When the point defect Sr$_{\mathrm{Si}}$ in 4H-silicon carbide in No. 186 (polytype 4H, cubic (k) Si lattice site, charge state q = -2) is calculated with r²SCAN + T-matrix (remark: not checked against measurements; the defect's scattering is probably a little low; a charged defect's resonance can depend on the cell's size), the lowest phonon scattering resonance frequency (sharp or broad) from phase-shift analysis is 3.3 THz.
When an O atom (bonded to 1 In and 2 Ga at 1.86 to 2.19 Å) in amorphous oxide with a metal composition of In:Ga:Zn = 2:1:3 (no defects, quench #5) is calculated with r2SCAN (remark: such values missed their lab check; a learned potential made the glass), the oxygen-17 quadrupolar coupling C_Q is 5.04 MHz and the asymmetry η$_{Q}$ of the quadrupole coupling tensor is 0.41.